Computed values

compound	method	remark	result
reaction Ru(CH3)Cp(CO)2* → RuCp(CO)2* + CH3* on Ru(0001)	optB88-vdW//rev-vdW-DF2	the same calculation in rev-vdW-DF2 missed its lab check; it probably has a faster way to split	ETS − EIS, with the adsorbed reactant as initial state 0.44 eV; apparent activation barrier, referenced to the gas-phase reactant -2.20 eV
*SiHCl → *SiCl + *H over Mo(321)	rev-vdW-DF2	this method missed its lab check	ETS − EIS, with the adsorbed reactant as initial state 0.04 eV